Calculated properties

Calculations on tetragonal HfTiNbIn (No. 99) with DFT-HSE06 yield a volume per atom of 19.7 Å^3/atom.

With DFT-PBEsol, we obtain for cubic GaTaO₄ (No. 216) (keeping the GaVO₄ lattice) (remark: without LO-TO splitting) a highest Γ-point phonon frequency of 1224 1/cm.

With r2SCAN+SOC, we obtain for cubic W₆MoSn (No. 200) a formation energy per atom of 0.31 eV/atom.

With PBEsol+SOC, we obtain for rhombohedral KIrS₂ (No. 160) a Debye temperature (elastic) of 310.7 K.

Calculations on monoclinic BaHfAs₂O₈ (No. 12) with r2SCAN+D3(BJ)-ATM yield a volume per atom of 15.7 Å^3/atom.

Calculations on trigonal Ga₂Al₂PSb₃ (No. 156) with DFT-HSE06 (remark: doubtful: it includes the strain energy of another functional's geometry) yield a formation energy per atom of -0.31 eV/atom.

With BLYP, we obtain for cubic LiHfRhPb (No. 216) (remark: doubtful) an ε(0) of 37.0.

Calculations on YPdZnSi2 (I-4m2) with MACE-MPA-0 (machine-learned potential) yield an elastic stiffness c44 of 58.42 GPa, a Poisson's ratio (Voigt–Reuss–Hill average) of 0.285, a longitudinal acoustic velocity (polycrystalline average) of 5.381 km s⁻¹, a transverse wave speed c_T in a polycrystalline solid of 2.949 km s⁻¹ and a Debye temperature (elastic) of 380.2 K.